Computed values

DFT (r2SCAN) run on trigonal TaMn3 (P3m1, trigonal) finished: magnetization M = 0.0 Bohr magnetons per atom
DFT-PBEsol run on tetragonal Nb4CoSi (P4/mcc, tetragonal) finished: formation energy per atom = -0.4 eV per atom
DFT (r2SCAN) run on tetragonal BaCr2As2 (I4/mmm, tetragonal) finished: density = 5.75 g/cm³, energy above the lowest-energy combination of other phases = -62 meV/atom, cohesive energy of the solid = 3.69 eV per atom, electronic density of states at the Fermi level N(EF) = 0.56 per eV per atom
r²SCAN+rVV10 run on cubic ordered Cd0.25Zn0.75Se (P-43m, cubic) finished: magnetization M = 0.0 Bohr magnetons per atom